Calculated properties

Crystal & Functional & Remark & Core-level Y 3d5/2 binding energy (interior line, about 4 Å deep, from the vacuum level, calibrated to one measured line) [eV] \\
\hline
hydroxylated bixbyite Y2O3(111), with 3.1 bridging OH per nm² & PBEsol ΔSCF on r²SCAN+rVV10 geometries & its lab check passed, but had no case like this; its calibration, in a metal, may not carry over & 159.85 \\